DFT results

Q: What does r2SCAN on HSE06 geometries give for an oxygen divacancy in o-HfO₂ (Pca2₁) (charge -1, spin 1/2, on the O site with 4 Hf at a mean 2.18 Å and the O site with 4 Hf at a mean 2.18 Å, about C1 symmetry, nucleus: Hf with 5 O at 2.10 to 2.23 Å, with the most spin) (remark: hardly checked against measurements for such a metal; this charge is never the stable one; the electron may be partly the host's own; the orbital term is left out, and may be large; the isotropic part lacks core polarization)?
A: The ¹⁷⁷Hf isotropic hyperfine parameter a_iso is -19.6 MHz and the ¹⁷⁷Hf dipolar HFC A_dip (A∥ = A_iso + 2A_dip) is -5.29 MHz.